## clean Ge(100)-p(2×2) buckled-dimer surface after addition of 1.6 HF per nm², recoil ejection of F from the surface, T = 0 K, cell area A = 1.28 nm², E_recoil = 5.227 eV, outward and ⊥ surface, outermost F bound to 1 surface Ge, single trajectory
r2SCAN molecular dynamics results
force on fluorine directed back towards the surface at 7.75 fs: 3.08 eV/Å
force on fluorine directed back towards the surface at 16.65 fs: 2.29 eV/Å
force on fluorine directed back towards the surface at 27.15 fs: 1.28 eV/Å
force on fluorine directed back towards the surface at 40.65 fs: 0.65 eV/Å
force on fluorine directed back towards the surface at 55.65 fs: 0.38 eV/Å

## initially clean MgO(100) in which O is replaced by 2 F, 0.7 per square nanometre, recoil ejection of F from the surface, outward normal impulse on the fluorine atom, bound to the surface via 5 magnesium neighbors and recessed 1.86 Å from the highest atom, recoil energy 15.3 eV, one trajectory in a 1.41 nm² cell at 0 K
r2SCAN molecular dynamics results
force on fluorine directed back towards the surface at 40.03 fs: 1.44 eV/Å
force on fluorine directed back towards the surface at 48.05 fs: 1.01 eV/Å
force on fluorine directed back towards the surface at 57.7 fs: 0.56 eV/Å

## initially bare Mo(100), then modified (added F: 10.1 per nm²), recoil ejection of F from the surface, kick along the outward normal to the F atom, which has 2 F-Mo bonds to the surface and is outermost, 0.79 nm² cell at 0 K, one trajectory after a recoil of 5.968 eV
r2SCAN molecular dynamics results
force on fluorine directed back towards the surface at 7.12 fs: 2.92 eV/Å
force on fluorine directed back towards the surface at 15.32 fs: 2.74 eV/Å
force on fluorine directed back towards the surface at 23.57 fs: 2.04 eV/Å
force on fluorine directed back towards the surface at 35.72 fs: 0.99 eV/Å
force on fluorine directed back towards the surface at 50.2 fs: 0.46 eV/Å
force on fluorine directed back towards the surface at 63.61 fs: 0.30 eV/Å